Computed values

tetragonal strontium magnesium tungstate(1 0 0) surface, d_slab = 11.3 Å
functional: DFT-PBE
ionization potential: 5.35 eV

ferroelectric lithium metatantalate(11-20) surface (R3c, rhombohedral), d_slab = 10.3 Å
functional: DFT-PBEsol
ionization potential: 6.79 eV

wurtzite GaAs (P63mc), (11-20) surface, 10.1 Å film
functional: RPBE
ionization potential: 5.03 eV
observed: GaAs (F-43m): ionisation energy 5.47 eV (vacuum-cleaved surface)

AuScSSe (P3m1, trigonal), two-dimensional crystal, 3 ML
functional: DFT-HSE06
remark: doubtful: the run may have ended in a false, metastable or unconverged electronic or spin state
ionization potential: 5.58 eV

HfZr2Se6 (R-3), sheet, 1 layer
functional: PBE+D3(BJ)
ionization potential: 5.50 eV

tungsten molybdenum sulfide WMo2S6 (Cm, monoclinic), two-dimensional crystal, 2 ML
functional: DFT (LDA)
remark: doubtful
ionization potential: 5.54 eV

zinc monoxide, (10-10)-oriented slab, ~11 Å thick, outermost Zn replaced by Mg
functional: DFT-PBE
ionization potential: 5.13 eV

hafnium tin oxide HfSnO4 (Cmmm, orthorhombic), (0 1 0) facet, d_slab = 13.7 Å
functional: DFT-PBEsol
ionization potential: 7.36 eV

ordered Hg0.5Zn0.5Se(11-20) surface (P3m1, trigonal), d_slab = 8.3 Å
functional: DFT-PBE
ionization potential: 5.67 eV

Ga2AlPAs2(0 1 0) surface (Imm2, orthorhombic), d_slab = 17.8 Å
functional: PBEsol+D3
ionization potential: 5.16 eV

InGaNAs(11-20) surface (R3m, rhombohedral), d_slab = 7.4 Å
functional: DFT (LDA)
ionization potential: 5.24 eV

ordered Sc0.5Al0.5N(1 1 0) surface (P4/mmm, tetragonal), d_slab = 6.4 Å
functional: DFT-HSE06
ionization potential: 4.21 eV